Simulation summary

Rb3Ce2ScTe6 (C2/m); r²SCAN+rVV10; effective mass of electrons 5.20 m_e
NiFeO5P (Pnma); r²SCAN+U; effective mass of electrons 17.00 m_e
AgSbOSe (P4/nmm); r2SCAN; effective mass of electrons 0.20 m_e
ThK2Br8 (C2/m); r²SCAN+rVV10; effective mass of electrons 16.00 m_e
CsBaZnF6 (Imma); r2SCAN; effective mass of electrons 20.00 m_e
Na2SnC4O8 (C2/c); r2SCAN; effective mass of electrons 4.60 m_e
K3YSc2S6 (C2/m); r2SCAN; effective mass of electrons 0.75 m_e
CdCeFrSe3 (Cmcm); r²SCAN+rVV10; effective mass of electrons 23.00 m_e
Mg2BaF8 (C2/m); r2SCAN; effective mass of electrons 11.00 m_e
Fe5WP6O24 (P1); r²SCAN+U; effective mass of electrons 32.00 m_e
NpNaGeO5 (C2/c); r2SCAN; effective mass of electrons 12.00 m_e
C16H12 (P21/c); r²SCAN+rVV10; effective mass of electrons 4.50 m_e
Cr3FrS5 (C2/m); r2SCAN; effective mass of electrons 1.60 m_e
BiRb3O3 (P213); r2SCAN; effective mass of electrons 1.80 m_e
RhCdRbBr6 (P312); r²SCAN+rVV10; effective mass of electrons 5.70 m_e
PdCaO3 (Cmcm); r2SCAN; effective mass of electrons 1.30 m_e